DFT results

| compound | symmetry | method | remark | mixing enthalpy with respect to Immm Hf₂Zr₃N₅ and Immm Ti₂Zr₃N₅ [meV per atom] |
|---|---|---|---|---|
| orthorhombic Hf1 N5 Ti1 Zr3 | Imm2 | LDA | doubtful: it includes the strain energy of another functional's geometry | 4.325 |